DFT results

When a neutral Au-on-Ca antisite defect in CaYAu$_2$Ga$_4$ (Amm2, orthorhombic) (32-site supercell) is calculated with PBEsol, the DOS within ~0.4 eV of E$_F$ is 0.317 states/eV per atom.
We ran r2SCAN on a neutral Ge vacancy (next to 5 Ge, 2 Nb and 3 Ti) in TiNb$_2$Ge$_6$ (C222, orthorhombic) (36-site supercell) and found that its DOS within ~0.4 eV of E$_F$ is 0.370 states/eV per atom.
When Mn replacing Cu in RhCuSe$_4$ (P2/m, monoclinic) (on 1 of 4 sublattice sites) is calculated with r2SCAN+rVV10, the DOS within ~0.4 eV of E$_F$ is 0.267 states/eV per atom, the spin polarisation of the electronic states near the Fermi level is 2.04 %, the total spin magnetic moment of the cell is 2.873 μB and the largest on-site spin moment is 3.518 μB.
When Sb substituting for Sn in Sc6PtSn2 (P31m) (1 in 12) is calculated with r2SCAN, the DOS within ~0.4 eV of E$_F$ is 1.130 states/eV per atom.
We ran HSE12s on a neutral Nb vacancy (next to 1 Al and 13 Nb) in Nb$_8$Al (Fmmm, orthorhombic) (36-site supercell) and found that its DOS within ~0.4 eV of E$_F$ is 0.887 states/eV per atom.
When Al replacing Ga in Sc$_2$Cu$_3$Ga (R$\bar{3}$m, rhombohedral) (on 1 of 4 sublattice sites) is calculated with N12, the DOS within ~0.4 eV of E$_F$ is 0.844 states/eV per atom.
When a neutral Ir vacancy (site 3 of 3) in MoIr$_5$Al$_4$ (P4/mmm, tetragonal) (40-site supercell) is calculated with HSE06, the DOS within ~0.4 eV of E$_F$ is 0.165 states/eV per atom.
When HfTaSnSe$_6$ (P3m1, trigonal) is calculated with SCAN, the DOS within ~0.4 eV of E$_F$ is 0.239 states/eV per atom.
When a neutral N-on-C antisite defect (next to 4 Hf and 2 Zr) in HfZrCN (P4mm, tetragonal) (48-site supercell) is calculated with HSE06, the DOS within ~0.4 eV of E$_F$ is 0.199 states/eV per atom.
When Si replacing Ge in YNi$_2$GeP (I4mm, tetragonal) (on 1 of 5 sublattice sites) is calculated with r2SCAN, the DOS within ~0.4 eV of E$_F$ is 0.483 states/eV per atom.
We ran SG4 on Lu$_2$Ni$_2$In (P4/mbm, tetragonal) and found that its DOS within ~0.4 eV of E$_F$ is 0.691 states/eV per atom.
We ran HSE03 on a neutral H vacancy in Ni2H (P-3m1) (27-atom cell) (remark: doubtful: the cells may be in different spin or electronic states, so their differences needn't come from the stated change) and found that its DOS within ~0.4 eV of E$_F$ is 0.301 states/eV per atom, its spin polarisation of the electronic states near the Fermi level is -44.62 %, its total spin magnetic moment of the cell is 11.87 μB and its largest on-site spin moment is 0.816 μB.
When L10 PdCd is calculated with MN15-L, the DOS within ~0.4 eV of E$_F$ is 0.278 states/eV per atom.
We ran SCAN+rVV10 on Ni substituting for Co in SrCo2Ga3 (Cmcm) (1 in 8) and found that its DOS within ~0.4 eV of E$_F$ is 0.639 states/eV per atom.
When Mg$_3$Rh$_3$Bi (R$\bar{3}$m, rhombohedral) is calculated with r2SCAN, the DOS within ~0.4 eV of E$_F$ is 0.411 states/eV per atom.
We ran optB86b-vdW on BaTa$_4$O$_6$ (P4/mmm, tetragonal) and found that its DOS within ~0.4 eV of E$_F$ is 0.208 states/eV per atom.
We ran PBEsol on Ga replacing Fe in Cu$_3$FeS$_4$ (I$\bar{4}$2m, tetragonal) (on 1 of 4 sublattice sites) and found that its DOS within ~0.4 eV of E$_F$ is 0.609 states/eV per atom, its spin polarisation of the electronic states near the Fermi level is 14.66 %, its total spin magnetic moment of the cell is 6.904 μB and its largest on-site spin moment is 2.269 μB.
When a neutral Hf interstitial in Hf3GeN2 (P63/mmc) (48-atom cell) is calculated with PBEsol, the DOS within ~0.4 eV of E$_F$ is 0.334 states/eV per atom.
When Nb substituting for Ta in Ta2RuCo5 (Cmmm) (1 in 8) is calculated with OFR2, the DOS within ~0.4 eV of E$_F$ is 1.035 states/eV per atom.
We ran r2SCAN on a neutral In vacancy (site 1 of 3) in RhIn6 (P4/mmm) (28-atom cell) and found that its DOS within ~0.4 eV of E$_F$ is 0.449 states/eV per atom.
We ran r2SCAN on a neutral O vacancy (next to 1 Ga, 1 Mg and 2 V) in MgVGaO4 (Imma) (28-atom cell) (remark: doubtful) and found that its DOS within ~0.4 eV of E$_F$ is 0.114 states/eV per atom.
When In replacing Ir in La$_2$RuIr$_3$ (P6$_3$/mmc, hexagonal) (with 16.7% indium) is calculated with WC, the DOS within ~0.4 eV of E$_F$ is 0.819 states/eV per atom.
We ran LDA on O replacing C in Hf$_2$Ti$_2$CN$_3$ (P4/mmm, tetragonal) (on 1 of 4 sublattice sites) and found that its DOS within ~0.4 eV of E$_F$ is 0.371 states/eV per atom.
We ran BEEF-vdW on WMo$_5$N$_3$ (P3m1, trigonal) and found that its DOS within ~0.4 eV of E$_F$ is 0.596 states/eV per atom.
When Pb substituting for Co in VCo3 (Pm-3m) (1 in 24) is calculated with HSE06, the DOS within ~0.4 eV of E$_F$ is 0.384 states/eV per atom.
When Cd replacing Co in PdCoO$_2$ delafossite (on 1 of 7 sublattice sites) is calculated with PBEsol (remark: doubtful), the DOS within ~0.4 eV of E$_F$ is 0.608 states/eV per atom.
We ran r2SCAN on a neutral Ga vacancy (site 3 of 3) in Sr$_2$Pd$_3$AuGa$_4$ (P$\bar{4}$m2, tetragonal) (30-site supercell) and found that its DOS within ~0.4 eV of E$_F$ is 0.435 states/eV per atom.
When S replacing N (site 2 of 6) in Hf$_6$ZrCN$_6$ (Cm, monoclinic) (on 1 of 18 sublattice sites) is calculated with SCAN+rVV10, the DOS within ~0.4 eV of E$_F$ is 0.277 states/eV per atom.
When a neutral Y-on-Ca antisite defect (next to 3 Ca, 12 Ni and 1 Y) in Ca$_3$YNi$_8$ (Cm, monoclinic) (36-site supercell) is calculated with SOGGA, the DOS within ~0.4 eV of E$_F$ is 0.860 states/eV per atom.
We ran PBEsol on Co replacing Pt (site 1 of 4) in Sc$_2$Pt$_9$Ni (P4/mmm, tetragonal) (on 1 of 18 sublattice sites) and found that its DOS within ~0.4 eV of E$_F$ is 0.990 states/eV per atom, its spin polarisation of the electronic states near the Fermi level is -17.58 % and its largest on-site spin moment is 1.903 μB.
When a neutral Re vacancy in ZrReSe$_4$ (P$\bar{1}$, triclinic) (36-site supercell) is calculated with optB88-vdW, the DOS within ~0.4 eV of E$_F$ is 0.468 states/eV per atom.
When Ni replacing Ru (next to 3 Ir and 9 Ru) in Ru$_3$Ir (P$\bar{6}$m2, hexagonal) (on 1 of 27 sublattice sites) is calculated with HSE06, the DOS within ~0.4 eV of E$_F$ is 0.630 states/eV per atom.